Task: estimate the r2SCAN meta-GGA result for Mn2CrO4 (Fd-3m) (remark: the magnetic order is undecided).
Answer: net moment 0.3 μB/atom
In experiments on Mn2CrO4 (spinel), the saturation moment per atom is 0.154 μB.

Q: What does r2SCAN meta-GGA give for HgBe2O3 (Cmmm)?
A: The net moment is 0.0 μB/atom.

Q: What does r2SCAN meta-GGA give for Li2AgAsSe4 (Pmn21)?
A: The net moment is 0.0 μB/atom.

Task: estimate the r2SCAN meta-GGA result for HfPd2CdSb2 (I-42d).
Answer: net moment 0.0 μB/atom